Q: What does LAK on r²SCAN geometries give for a Zn atom (neighbours O at 1.96, 1.96, 2.00, 2.14 and 2.34 Å; nearest metal Ga at 2.80 Å; 3.02 Å from the defect) at interstitial H (charge +1; as a hydroxyl; nearest metals Zn at 2.4 Å, In at 2.7 Å, Zn at 2.9 Å, Ga at 3.0 Å and Zn at 3.0 Å) in amorphous InGaZnO4 (cooled at 3 K/ps) (remark: such values missed their lab check; a learned potential made the glass; includes a lasting rearrangement of the glass; the sign means little, as η is near 1)?
A: The nuclear quadrupole coupling constant C_Q of ⁶⁷Zn is -21.0 MHz and the electric-field-gradient (EFG) asymmetry η is 0.93.